crystal & symmetry & system & method & remark & result & measured \\
\hline
hafnium titanium ruthenium nitride (HfTiRuN3) & P3m1, trigonal & - & PET-OMAD-S (machine-learned potential) & - & Hill-averaged shear modulus G_H 153.7 GPa; E_Hill 385.1 GPa; elastic stiffness coefficient c11 499.6 GPa; elastic stiffness coefficient c12 162.0 GPa; elastic stiffness coefficient c13 163.4 GPa; elastic stiffness coefficient c33 378.9 GPa & - \\
hafnium molybdenum nitride (HfMoN2) & P-6m2, hexagonal & -3% (0001) biaxial strain & PET-OMAD-S (machine-learned potential) & - & lowest optical phonon frequency at Γ (imaginary shown as negative) 79.85 cm^-1 & - \\
Zr3TiNb2N6 & Pm & - & DFT (PBE) & - & cell volume per atom 11 Å^3/atom & - \\
ordered Li0.8Na0.2F & I4/mmm, tetragonal & +3.38% shear, axes [001] and [100] & mBJ & doubtful & hole conductivity effective mass (directional harmonic mean) 3.422 m0 & - \\
ordered Hf0.25Zr0.75C & Pm-3m, cubic & [111] axis strained uniaxially by +1% & LAK & - & mean density of states in a window of roughly ±0.2 eV centred on E_F 0.096 states/eV per atom & - \\
intermetallic MoRu & P-6m2, hexagonal & 2.5 GPa & PET-OMat-S (machine-learned potential) & without LO-TO splitting & highest Γ-point phonon frequency 179 cm^-1 & - \\
Ca2FeO2Cl2 & I4/mmm & - & DFT (PBEsol) & - & ρ 3.617 g/cm3; average nearest-neighbor distance 2.294 Å; unit-cell edge length a 3.880 Å; cell length c 14.57 Å; mean distance d_avg of the 4 nearest atoms from the Fe site 1.940 Å & - \\
NiCuAl & Cm & - & DFT (PBE) & - & unit-cell edge length a 10.72 Å; unit-cell edge length b 2.730 Å; cell length c 5.202 Å; ρ 6.684 g/cm3; average nearest-neighbor distance 2.483 Å; lattice parameter β (conventional cell) 103.3 deg & - \\
SrTiO3 & Amm2 & - & HSE06 hybrid DFT & - & calculated direct band gap 4.033 eV & SrTiO3 (cubic perovskite, Pm-3m): smallest direct gap 3.75 eV (Γ-Γ) \\
ordered Ga0.5Al0.5N & P3m1, trigonal & -0.75% (11-20) biaxial strain & DFT (PBE) & - & hole conductivity effective mass (directional harmonic mean) 0.705 m0; E_strained − E_unstrained 1.553 meV atom⁻¹; mean in-plane stress (negative in compression) -2.901 GPa & - \\
Mg2Cd2I5Cl3 & - & sheet, +2% biaxial strain in its plane & DFT (PBE) & - & electron affinity 3.9 eV & - \\
ordered Cd0.25Zn0.75Se0.25Te0.75 & P3m1, trigonal & 1.5 GPa & DFT (PBEsol) & - & cell volume per atom 27 Å^3/atom & - \\